AuTl [P6/mmm]
functional: r²SCAN
formation energy from the elements: 0.05 eV atom⁻¹

Ce3PbB [Pm-3m]
functional: r²SCAN
volume: 27.6 Å^3/atom